{"formula": "InGa3Se3S", "sg": "P3m1", "case": "P substituting for Se (site 1 of 3), 1 in 12", "xc": "DFT-LDA", "remark": "doubtful: it includes the strain energy of another functional's geometry", "substitution energy E_sub [eV]": 1.33}
{"formula": "BiSb3Se2Te4", "case": "Pb substitutional on Sb (PbSb) (site 1 of 3) in a sheet, 1/6 substitution", "xc": "DFT (PBE)", "remark": "doubtful: it includes the strain energy of another functional's geometry", "substitution energy E_sub [eV]": 0.15}
{"formula": "Ge2Si3", "sg": "Cm", "case": "As substituting for Si (site 4 of 6), 1 in 18", "xc": "SCAN", "remark": "doubtful: it includes the strain energy of another functional's geometry", "substitution energy E_sub [eV]": 0.63}
{"formula": "K2TaNbO6", "sg": "C2", "case": "N substituting for O (site 1 of 5), 1 in 18", "xc": "DFT (PBEsol)", "remark": "doubtful: the cells may differ in a second way, such as a distortion that only some of them made, so their differences needn't come from the stated change", "substitution energy E_sub [eV]": 5.15}
{"formula": "Si2CGe", "sg": "R3m, rhombohedral", "case": "vanadium substitutional on Si (3-fold site), 1/14 substitution", "xc": "revPBE", "remark": "doubtful: it includes the strain energy of another functional's geometry", "substitution energy E_sub [eV]": -0.83}
{"formula": "ZrGe3Si2N8", "sg": "Imm2", "case": "Ga substituting for Ge (6-fold site), 1 in 6", "xc": "DFT (PBEsol)", "remark": "doubtful: it includes the strain energy of another functional's geometry", "substitution energy E_sub [eV]": 1.11}
{"formula": "In2GaAl3N6", "sg": "P3m1, trigonal", "case": "Si substitutional on N (SiN) (site 6 of 6), 1/18 substitution", "xc": "DFT (PBE)", "substitution energy E_sub [eV]": 4.60}
{"formula": "Rb2Ca2AsSb", "sg": "P4mm, tetragonal", "case": "Ba substitutional on Rb (BaRb) (next to 4 As, 4 Ca, 4 Rb and 2 Sb), (001)-oriented, in-plane biaxial strain of +1.5%, 1 of 8 sites doped", "xc": "PET-OMat-S (machine-learned potential)", "substitution energy E_sub [eV]": 0.03}